Computed values

We ran r2SCAN+rVV10 on an MFM capacitor at V = 0 (film: Pca21 ZrO<sub>2</sub> (001), both electrodes: TiN (111) with Ti termination) (8 cation planes thick, rock-salt TiN strained to fit the film, abrupt single-domain model, polarization counted from cubic fluorite, with 1/2 O added for each outermost cation at its top interface, polarized toward the top interface, planes counted from the interface that the polarization points away from) (remark: not checked against measurements) and found that its DOS at the Fermi level in cation layer 7 is 0.066 per eV per cation and its DOS at the Fermi level in cation layer 8 is 0.19 per eV per cation.
We ran r2SCAN+rVV10 on a shorted capacitor of wurtzite ZnO (0001) between W(110) electrodes (8 cation planes thick, bcc W strained to fit the film, single domain, planes counted from the interface that the polarization points away from) (remark: not checked against measurements; an interface reacted) and found that its DOS at the Fermi level in cation layer 7 is 0.012 per eV per cation and its DOS at the Fermi level in cation layer 8 is 0.071 per eV per cation.
When a short-circuited capacitor of tetragonal P4mm PbTiO<sub>3</sub> (001) between a SrO-terminated SrRuO<sub>3</sub>(001) bottom electrode and a Pt(001) top electrode (17 cation layers ending in TiO<sub>2</sub>, cubic perovskite SrRuO<sub>3</sub> and fcc Pt coherently strained to the film, ideal abrupt interfaces, single-domain, P ↓, layers numbered downward from the top) is calculated with r2SCAN+rVV10 (remark: not checked against measurements), the DOS at the Fermi level in cation layer 7 is 1.6e-05 per eV per cation, the DOS at the Fermi level in cation layer 8 is 4.1e-05 per eV per cation, the DOS at the Fermi level in cation layer 9 is 0.00080 per eV per cation, the DOS at the Fermi level in cation layer 10 is 0.00036 per eV per cation, the DOS at the Fermi level in cation layer 11 is 0.030 per eV per cation and the DOS at the Fermi level in cation layer 12 is 0.0018 per eV per cation.
When a short-circuited Pt(001)/BaTiO<sub>3</sub>(001)/Pt(001) capacitor with a tetragonal P4mm film (17 cation planes, TiO<sub>2</sub>-terminated, fcc Pt strained to the film, abrupt single-domain model, Nb in place of all the outermost cations at the top interface, polarized toward the top interface, planes counted from the interface the polarization points away from) is calculated with r2SCAN+rVV10 (remark: not checked against measurements), the DOS at the Fermi level in cation layer 7 is 1.2e-05 per eV per cation, the DOS at the Fermi level in cation layer 8 is 1.5e-07 per eV per cation, the DOS at the Fermi level in cation layer 9 is 1.9e-06 per eV per cation, the DOS at the Fermi level in cation layer 10 is 3.5e-08 per eV per cation, the DOS at the Fermi level in cation layer 11 is 2.2e-05 per eV per cation and the DOS at the Fermi level in cation layer 12 is 5.1e-07 per eV per cation.
We ran r2SCAN+rVV10 on a wurtzite Al<sub>0.67</sub>Sc<sub>0.33</sub>N(0001) capacitor with short-circuited Mo(110) electrodes (8 cation planes thick, ordered alloy with zigzag chains of the rarer cation, bcc Mo strained to fit the film, single domain, with Mg in place of all the outermost cations at its top interface, polarized away from the top interface, planes counted from the interface that the polarization points away from) (remark: not checked against measurements) and found that its DOS at the Fermi level in cation layer 7 is 0.0099 per eV per cation and its DOS at the Fermi level in cation layer 8 is 0.053 per eV per cation.
We ran r2SCAN+rVV10 on a shorted capacitor of wurtzite Al0.67Sc0.33N (0001) between Ti-ended TiN(111) electrodes (8 cation planes thick, ordered alloy with zigzag chains of the rarer cation, rock-salt TiN strained to fit the film, single domain, with In in place of all the outermost cations at its top interface, polarized away from the top interface, planes counted from the interface that the polarization points away from) (remark: not checked against measurements; the electrode is strained by up to 5.6%; an interface reacted) and found that its DOS at the Fermi level in cation layer 7 is 0.012 per eV per cation and its DOS at the Fermi level in cation layer 8 is 0.045 per eV per cation.
When a shorted capacitor of polar (Pca21) Hf0.5Zr0.5O2 (001) between TaC(001) electrodes (8 cation planes thick, ordered alloy, rock-salt TaC strained to fit the film, abrupt single-domain model, polarization counted from cubic fluorite, planes counted from the interface that the polarization points away from) is calculated with r2SCAN+rVV10 (remark: not checked against measurements; the electrode is strained by up to 5.3%), the DOS at the Fermi level in cation layer 7 is 0.0056 per eV per cation and the DOS at the Fermi level in cation layer 8 is 0.065 per eV per cation.
When a NiSi<sub>2</sub>/HfO<sub>2</sub>/NiSi<sub>2</sub> capacitor (polar Pca2_1 (001) film, (110) electrodes, short-circuited) (8 cation planes thick, fluorite-type NiSi2 strained to fit the film, abrupt single-domain model, polarization counted from cubic fluorite, polarized from bottom to top, with one O moved from the film's outermost layer into the electrode at the top interface, one per 79 Å², neutral cell, planes counted from the interface that the polarization points away from) is calculated with r2SCAN+rVV10 (remark: not checked against measurements), the DOS at the Fermi level in cation layer 7 is 0.0064 per eV per cation and the DOS at the Fermi level in cation layer 8 is 0.10 per eV per cation.
We ran r2SCAN+rVV10 on a RuAl/Hf<sub>0.5</sub>Zr<sub>0.5</sub>O<sub>2</sub>/RuAl capacitor (polar Pca2_1 (001) film, (110) electrodes, short-circuited) (8 cation planes thick, ordered alloy, CsCl-type RuAl strained to fit the film, abrupt single-domain model, polarization counted from cubic fluorite, with 1/2 O removed and 1/2 N added for each outermost cation at its top interface, polarized away from the top interface, planes counted from the interface that the polarization points away from) (remark: not checked against measurements) and found that its DOS at the Fermi level in cation layer 7 is 0.0054 per eV per cation and its DOS at the Fermi level in cation layer 8 is 0.095 per eV per cation.
When a shorted capacitor of polar (Pca21) Hf0.5Zr0.5O2 (001) between W(110) electrodes (8 cation planes thick, ordered alloy, bcc W strained to fit the film, abrupt single-domain model, polarization counted from cubic fluorite, polarized from bottom to top, with one added O atom between cation planes 4 and 5 from the bottom, one per 79 Å², neutral cell, planes counted from the interface that the polarization points away from) is calculated with r2SCAN+rVV10 (remark: not checked against measurements), the DOS at the Fermi level in cation layer 7 is 0.0086 per eV per cation and the DOS at the Fermi level in cation layer 8 is 0.22 per eV per cation.
When a shorted capacitor of wurtzite Al0.86Sc0.14N (0001) between N-ended MoN(0001) electrodes (8 cation planes thick, ordered alloy with zigzag chains of the rarer cation, NiAs-type MoN strained to fit the film, abrupt single-domain model, planes counted from the interface that the polarization points away from) is calculated with r2SCAN+rVV10 (remark: not checked against measurements; an electrode reconstructed), the DOS at the Fermi level in cation layer 7 is 0.0025 per eV per cation and the DOS at the Fermi level in cation layer 8 is 0.0031 per eV per cation.